rev-vdW-DF2 predicts that the reaction Ni(PF3)4(g) + Al(CH3)3(g) → NiAl(s) + 4 PF3(g) + 3/2 C2H6(g) (remark: this method missed its lab check, putting depositions too far uphill) has an E_elec(products) − E_elec(reactants) of -0.35 eV, a ΔG_rxn (200 °C, each gas at 1 bar) of -2.69 eV, a ΔG_rxn (300 °C, each gas at 1 bar) of -3.14 eV and a ΔG_rxn (400 °C, each gas at 1 bar) of -3.58 eV.

rev-vdW-DF2 predicts that the deposition of TiSi2(s) from TiBr4(g) and 2 SiH4(g), releasing 2 H2(g) and 4 HBr(g) (remark: this method missed its lab check, putting depositions too far uphill) has an E_elec(products) − E_elec(reactants) of 2.81 eV, a ΔG_rxn (200 °C, each gas at 1 bar) of 1.02 eV, a ΔG_rxn (300 °C, each gas at 1 bar) of 0.68 eV and a ΔG_rxn (400 °C, each gas at 1 bar) of 0.34 eV.

optB88-vdW//rev-vdW-DF2 gives the reaction Ni(dmap)2(g) + 2 SiH3CH3(g) → NiSi2(s) + 2 CH3CHCHN(CH3)CH3(g) + 2 CO(g) + 7 H2(g) (dmap: 1-dimethylamino-2-propoxide) (remark: this method missed its lab check, putting depositions too far uphill) an E_elec(products) − E_elec(reactants) of 4.03 eV, a ΔG_rxn (200 °C, each gas at 1 bar) of -2.40 eV, a ΔG_rxn (300 °C, each gas at 1 bar) of -3.51 eV and a ΔG_rxn (400 °C, each gas at 1 bar) of -4.64 eV.

RPBE//rev-vdW-DF2 predicts that the reaction Ru(CH2CHCH2)2(cod)(g) + 14 O2(g) → Ru(s) + 14 CO2(g) + 11 H2(g) (cod: 1,5-cyclooctadiene) (remark: this method missed its lab check, putting depositions too far uphill) has an E_elec(products) − E_elec(reactants) of -54.96 eV, a ΔG_rxn (200 °C, each gas at 1 bar) of -62.43 eV, a ΔG_rxn (300 °C, each gas at 1 bar) of -63.63 eV and a ΔG_rxn (400 °C, each gas at 1 bar) of -64.88 eV.

r²SCAN+rVV10//rev-vdW-DF2 gives RhH(PF3)4(g) + 1/8 (CH3)3CNH2(g) = Rh(s) + 4 PF3(g) + 1/2 CH4(g) + 1/8 NH3(g) (remark: this method missed its lab check, putting depositions too far uphill) an E_elec(products) − E_elec(reactants) of 2.41 eV, a ΔG_rxn (200 °C, each gas at 1 bar) of -0.38 eV, a ΔG_rxn (300 °C, each gas at 1 bar) of -0.92 eV and a ΔG_rxn (400 °C, each gas at 1 bar) of -1.44 eV.

rev-vdW-DF2 predicts that the reaction 1/2 [Cu(Me-amd)]2(g) + 3 Al(CH3)3(g) → CuAl2(s) + Al(Me-amd)(CH3)2(g) + 7 CH3(g) (Me-amd: N,N'-dimethylacetamidinate) (remark: this method missed its lab check, putting depositions too far uphill) has an E_elec(products) − E_elec(reactants) of 10.04 eV, a ΔG_rxn (200 °C, each gas at 1 bar) of 6.60 eV, a ΔG_rxn (300 °C, each gas at 1 bar) of 6.00 eV and a ΔG_rxn (400 °C, each gas at 1 bar) of 5.40 eV.

rev-vdW-DF2 gives the net reaction Mo(C6H6)2(g) + 2SiCl4(g) + 4H2(g) = MoSi2(s) + 2C6H6(g) + 8HCl(g) (remark: this method missed its lab check, putting depositions too far uphill) an E_elec(products) − E_elec(reactants) of 3.00 eV, a ΔG_rxn (200 °C, each gas at 1 bar) of 0.69 eV, a ΔG_rxn (300 °C, each gas at 1 bar) of 0.21 eV and a ΔG_rxn (400 °C, each gas at 1 bar) of -0.27 eV.

RPBE//rev-vdW-DF2 gives the reaction TiCpCl3(g) + 12 Al(CH3)2Cl(g) + 5 H2(g) → Al3Ti(s) + 6 Al(CH3)Cl2(g) + 3 AlCl(g) + 23 CH3(g) (remark: this method missed its lab check, putting depositions too far uphill) an E_elec(products) − E_elec(reactants) of 40.37 eV, a ΔG_rxn (200 °C, each gas at 1 bar) of 29.41 eV, a ΔG_rxn (300 °C, each gas at 1 bar) of 27.42 eV and a ΔG_rxn (400 °C, each gas at 1 bar) of 25.46 eV.

r²SCAN+rVV10//rev-vdW-DF2 gives the reaction Pt(acac)2(g) + 3 SiH2Cl2(g) → PtSi(s) + 2 CH3C(O)CHCCH2(g) + 2 SiCl2(g) + H2(g) + 2 HCl(g) + 2 H2O(g) (acac: acetylacetonate) (remark: this method missed its lab check, putting depositions too far uphill) an E_elec(products) − E_elec(reactants) of 6.10 eV, a ΔG_rxn (200 °C, each gas at 1 bar) of 1.93 eV, a ΔG_rxn (300 °C, each gas at 1 bar) of 1.12 eV and a ΔG_rxn (400 °C, each gas at 1 bar) of 0.32 eV.

RPBE//rev-vdW-DF2 predicts that the reaction Sc(MeCp)3(g) + 3 Al(CH3)3(g) → Al3Sc(s) + 9/2 cyclo[C(CH2)CHCHCHCH](g) + 21/2 H2(g) (remark: this method missed its lab check, putting depositions too far uphill) has an E_elec(products) − E_elec(reactants) of 10.66 eV, a ΔG_rxn (200 °C, each gas at 1 bar) of 3.22 eV, a ΔG_rxn (300 °C, each gas at 1 bar) of 2.06 eV and a ΔG_rxn (400 °C, each gas at 1 bar) of 0.88 eV.

rev-vdW-DF2 gives the reaction 5 Al(C2H5)3(g) + 2 Ni(CH2CHCH2)2(g) → Ni2Al3(s) + 2 Al(CH2CHCH2)(C2H5)2(g) + 11 C2H4(g) + 3 C2H2(g) + 15/2 H2(g) (remark: this method missed its lab check, putting depositions too far uphill) an E_elec(products) − E_elec(reactants) of 11.94 eV, a ΔG_rxn (200 °C, each gas at 1 bar) of -0.37 eV, a ΔG_rxn (300 °C, each gas at 1 bar) of -2.51 eV and a ΔG_rxn (400 °C, each gas at 1 bar) of -4.64 eV.

rev-vdW-DF2 predicts that the reaction MoO2Br2(g) + 3/2 HCHO(g) → Mo(s) + 3/2 CO2(g) + 2 HBr(g) + 1/2 H2O(g) (remark: this method missed its lab check, putting depositions too far uphill) has an E_elec(products) − E_elec(reactants) of 0.10 eV, a ΔG_rxn (200 °C, each gas at 1 bar) of -0.75 eV, a ΔG_rxn (300 °C, each gas at 1 bar) of -0.91 eV and a ΔG_rxn (400 °C, each gas at 1 bar) of -1.07 eV.

optB88-vdW//rev-vdW-DF2 gives the reaction Sc(Me-amd)Cp2(g) + Al(N(CH3)2)3(g) → ScAl(s) + 3 CH3NCH2(g) + 6 C2H2(g) + 2 HCN(g) + 4 H2(g) (Me-amd: N,N'-dimethylacetamidinate) (remark: this method missed its lab check, putting depositions too far uphill) an E_elec(products) − E_elec(reactants) of 24.17 eV, a ΔG_rxn (200 °C, each gas at 1 bar) of 12.89 eV, a ΔG_rxn (300 °C, each gas at 1 bar) of 10.91 eV and a ΔG_rxn (400 °C, each gas at 1 bar) of 8.91 eV.

rev-vdW-DF2 predicts that the reaction 31/2 [NiCl2]2(g) + 7 H2(g) + 12 SiH4(g) → Ni31Si12(s) + 62 HCl(g) (remark: this method missed its lab check, putting depositions too far uphill) has an E_elec(products) − E_elec(reactants) of -50.74 eV, a ΔG_rxn (200 °C, each gas at 1 bar) of -62.74 eV, a ΔG_rxn (300 °C, each gas at 1 bar) of -65.15 eV and a ΔG_rxn (400 °C, each gas at 1 bar) of -67.60 eV.

RPBE//rev-vdW-DF2 predicts that the reaction IrH(PF3)4(g) + SiH3N(CH3)2(g) → IrSi(s) + HN(CH3)2(g) + 4 PF3(g) + 3/2 H2(g) (remark: this method missed its lab check, putting depositions too far uphill) has an E_elec(products) − E_elec(reactants) of 0.45 eV, a ΔG_rxn (200 °C, each gas at 1 bar) of -2.92 eV, a ΔG_rxn (300 °C, each gas at 1 bar) of -3.57 eV and a ΔG_rxn (400 °C, each gas at 1 bar) of -4.21 eV.

RPBE//rev-vdW-DF2 predicts that the reaction TaBr5(g) + 9 SiH3Cl(g) → TaSi2(s) + 5/2 SiBr2(g) + 9/2 SiCl2(g) + 27/2 H2(g) (remark: this method missed its lab check, putting depositions too far uphill) has an E_elec(products) − E_elec(reactants) of 7.80 eV, a ΔG_rxn (200 °C, each gas at 1 bar) of 0.83 eV, a ΔG_rxn (300 °C, each gas at 1 bar) of -0.46 eV and a ΔG_rxn (400 °C, each gas at 1 bar) of -1.76 eV.